Calculated properties

| Crystal | Space group | Functional | Bulk modulus [GPa] |
|---|---|---|---|
| CMgZr$_{2}$ | No. 160 | DFT-PBEsol | 91 |
| Li$_{4}$Na$_{2}$PSb | No. 25 | PET-MAD-S 1.6 (machine-learned potential) | 24 |
| PbB2Se2S2 | C2 | DFT-PBEsol | 48 |
| AgGaSn | No. 69 | PET-OMat-S (machine-learned potential) | 53 |
| ordered In$_{0.8}$Ga$_{0.2}$N | No. 82 | DFT-PBEsol | 144 |
| Ca$_{2}$CuSi | No. 38 | PET-OMAD-S (machine-learned potential) | 46 |
| Rh4AlGaSi4 | C2/m | DFT-PBEsol | 184 |
| BiBr$_{6}$KNa$_{2}$ | No. 146 | DFT (LDA) | 21 |
| AgCuNb | No. 194 | MACE-MPA-0 (machine-learned potential) | 166 |
| RhAs$_{2}$ (rhodium diarsenide) | No. 14 | DFT-r2SCAN | 148 |
| Au$_{2}$MgSi$_{2}$Zr | No. 187 | MACE-MPA-0 (machine-learned potential) | 108 |
| Ni2ScGe2 | I4/mmm | DFT-PBEsol | 136 |
| InMoTi$_{2}$ | No. 123 | PET-OMat-S (machine-learned potential) | 118 |
| Hg$_{2}$MgSe$_{5}$Zn$_{2}$ | No. 119 | PET-MAD-S 1.6 (machine-learned potential) | 52 |
| As$_{2}$Be$_{3}$H$_{3}$SbSr$_{3}$ | No. 146 | PET-OMAD-S (machine-learned potential) | 56 |
| AgMgY$_{2}$ | No. 123 | PET-MAD-S 1.6 (machine-learned potential) | 50 |